Computed values

Compound	Symmetry	Method	Result
Mg3Mo2O8(SeO3)	P-1	r2SCAN meta-GGA	hole mass (at 3° from a) 10 m_e; hole mass (at 3° from [01−1]) 29 m_e
Mn2Tl3NaCl8	P-3m1, No. 164	r2SCAN+U+rVV10	hole mass (in the ab plane) 2.9 m_e; hole mass (along c) 9.6 m_e
NbLa3O7	C2221, No. 20	r2SCAN meta-GGA	hole mass (along a) 1.1 m_e; hole mass (along c) 5.1 m_e; hole mass (along b) 6.3 m_e
Ag2N4H12SO4	P-421c, No. 114	r2SCAN+rVV10	hole mass (in the ab plane) 8.6 m_e; hole mass (along c) 0.47 m_e
UFr2Se4	I4/mmm, No. 139	r2SCAN+rVV10	hole mass (in the ab plane) 0.80 m_e; hole mass (along c) 2.9 m_e
Cu3OF5	P-1	r2SCAN meta-GGA	hole mass (at 3° from c) 2.7 m_e; hole mass (at 10° from the normal to the bc plane) 14 m_e
C6H6AgNO3S	P21/c	r2SCAN+rVV10	hole mass (along b) 3.0 m_e; hole mass (at 3° from the normal to the ab plane) 7.2 m_e; hole mass (at 3° from a) 20 m_e
gamma-eucryptite (AlLiSiO4)	Pc, No. 7	r2SCAN meta-GGA	hole mass (at 5° from a) 4.5 m_e; hole mass (at 5° from the normal to the ab plane) 6.8 m_e; hole mass (along b) 14 m_e
PbRb6Cl8	R-3, No. 148	r2SCAN+rVV10	hole mass (in the ab plane) 15 m_e
PuLiCsCl5	C2/c, No. 15	r2SCAN+rVV10	hole mass (along c) 13 m_e
Mo2InLaO8	P-3m1, No. 164	r2SCAN+U	hole mass (in the ab plane) 5.5 m_e; hole mass (along c) 1.4 m_e
C6H6O4	P21/m	r2SCAN+rVV10	hole mass (at 22° from the normal to the bc plane) 1.4 m_e; hole mass (at 22° from c) 2.1 m_e; hole mass (along b) 16 m_e